Calculated properties

Formula; System; Theory; Remark; Result
V_O at the 180° (010) DW in polar o-phase HfO2 (Pca2_1); with the tetragonal pattern kept and the polar layers in register, at -2% biaxial strain across the polar axis, charge 0, defect at (0.25, 0.75, 0.25) of the non-polar parent's cell, 3-fold O site, one defect per 52 Å² of wall; LDA on r²SCAN+rVV10 geometries; not checked against measurements; "binding energy to the wall (positive if they attract) 0.061 eV; size of its energy difference between the two domains 0.000 eV"
Si in place of Hf at the 180° domain wall on (010) in polar orthorhombic (Pca21) HfO2; with the tetragonal pattern kept and the polar layers in register, at +1% biaxial strain across the polar axis, charge 0, defect at (0, 0, 0) of the non-polar parent's cell, one defect per 53 Å² of wall; r²SCAN+rVV10; "not checked against measurements; the wall slides freely from some places; the wall is held partway through a step, so it depends on the defects' spacing"; binding energy to the wall (positive if they attract) 0.905 eV